derived from ABINIT (r2SCAN) and from the RPA on formation and cohesion (on r2SCAN's orbitals) run on In4AsS3 (I4/mmm) finished: excess of the RPA's formation energy over the functional's = 0.037 eV per atom
derived from our DFT code (r2SCAN) and from the RPA on formation and cohesion (on r2SCAN's orbitals) run on tolovkite (IrSbS) finished: excess of the RPA's formation energy over the functional's = 0.00 eV per atom
derived from ABINIT (r2SCAN) and from the RPA on formation and cohesion (on r2SCAN's orbitals) run on orthorhombic Ti3S (#63) finished: excess of the RPA's formation energy over the functional's = 0.068 eV per atom
derived from our DFT code (r2SCAN) and from the RPA on formation and cohesion (on r2SCAN's orbitals) run on Na2NiSe2 (Cmc21) finished: excess of the RPA's formation energy over the functional's = -0.02 eV per atom
derived from VASP (r2SCAN) and from the RPA on formation and cohesion (on r2SCAN's orbitals) run on orthorhombic Ti3CuO (#63) finished: excess of the RPA's formation energy over the functional's = 0.063 eV per atom
derived from our DFT code (r2SCAN) and from the RPA on formation and cohesion (on r2SCAN's orbitals) run on AlN finished: excess of the RPA's formation energy over the functional's = 0.021 eV per atom
derived from our DFT code (r2SCAN) and from the RPA on formation and cohesion (on r2SCAN's orbitals) run on AlSb finished: excess of the RPA's formation energy over the functional's = -0.06 eV per atom
derived from our DFT code (r2SCAN) and from the RPA on formation and cohesion (on r2SCAN's orbitals) run on orthorhombic Ti2ZnN (#63) finished: excess of the RPA's formation energy over the functional's = 0.127 eV per atom
derived from our DFT code (r2SCAN) and from the RPA on formation and cohesion (on r2SCAN's orbitals) run on rhombohedral Y6MoO12 (#148) finished: excess of the RPA's formation energy over the functional's = 0.009 eV per atom